Simulation summary

compound & symmetry & case & theory & remark & result \\
\hline
In₃GaSe₃S & Cm & uniaxial strain ε = +0.5% along [001] & HSE06+D3(BJ) & - & lowest optical phonon at the zone centre (negative if imaginary) 45.25 cm⁻¹ \\
WHfMoO6 & P312 & - & PET-OMat-S (machine-learned potential) & - & lowest optical phonon at the zone centre (negative if imaginary) 103.9 cm⁻¹ \\
Fe₂Si (diiron silicide) & P3̄m1 & +0.5% (0001) biaxial strain & HISS & doubtful & volume 12.0 Å³/atom \\
MgSc₃Cu₂ intermetallic & P4/mmm & - & DFT-PBEsol & - & resistivity times mean free path, ρλ (in the basal plane) 12.25 10⁻¹⁶ Ω m²; resistivity times mean free path, ρλ (along c) 18.20 10⁻¹⁶ Ω m²; Poisson's ratio (Hill average) 0.260; longitudinal speed of sound in a polycrystal 5.447 km/s; transverse speed of sound in a polycrystal 3.103 km/s; elastic Debye temperature 386.9 K \\
Ti₃PtCo₂ intermetallic & P4/mmm & - & PET-OMat-S (machine-learned potential) & - & energy of formation -0.55 eV/atom \\
beryllium cadmium tin phosphide BeCdSn₂P₄ & I4̄ & - & DFT-PBEsol & - & elastic constant C33 110.1 GPa; elastic constant C44 50.22 GPa; Poisson's ratio (Hill average) 0.271; longitudinal speed of sound in a polycrystal 5.211 km/s; transverse speed of sound in a polycrystal 2.920 km/s; elastic Debye temperature 344.6 K \\
BaCu₂Al intermetallic & R3̄m & uniaxial strain ε = +1.5% along [0001] & DFT-r2SCAN & - & lowest optical phonon at the zone centre (negative if imaginary) 52.47 cm⁻¹ \\
VNi3 & Fmmm & - & DFT-r2SCAN & - & density of states within about 0.4 eV of the Fermi level 0.765 states/eV per atom; highest zone-centre vibration of the computed cell 298.0 cm⁻¹ \\
HfZrGe₂As₂ & P4mm & - & DFT-r2SCAN & - & Drude plasma energy (mean over directions) 5.173 eV; Drude plasma energy (in the basal plane) 6.086 eV; Drude plasma energy (along c) 2.492 eV; resistivity times mean free path, ρλ (mean over directions) 15.37 10⁻¹⁶ Ω m²; resistivity times mean free path, ρλ (in the basal plane) 11.35 10⁻¹⁶ Ω m²; resistivity times mean free path, ρλ (along c) 52.88 10⁻¹⁶ Ω m² \\
MgCu₂Sn intermetallic & P4/mmm & - & DFT-r2SCAN & - & energy of formation 0.00 eV/atom \\
Mg₄BrClI₆ & Cm & - & DFT (LDA) & - & energy of formation -1.53 eV/atom \\
AgInSn intermetallic & Ima2 & - & r2SCAN+rVV10 & - & energy of formation 0.03 eV/atom \\